Within ωB97M-V/SMD//B3LYP-D4, hydrolytic cleavage of the zinc–selenium bond of the ZnSe model compound Zn(OH)(H2O)2-SeH by H2O in an aqueous medium (microsolvated by 3 additional waters, hydrolysis in pure water) (remark: this method missed its lab check; includes the metal's uptake of water; the metal may hold too few waters) is found to have a Gibbs energy change ΔG for forming the prereaction complex from the separated reactants at 25 °C of -7.9 kJ/mol, a ΔG‡ (Zn–Se cleavage, 25 °C, vs. separated reactants) of 42.5 kJ/mol and a relative free energy of the product complex (PC) at 25 °C, with the sum of the isolated reactants set to zero of 34.2 kJ/mol.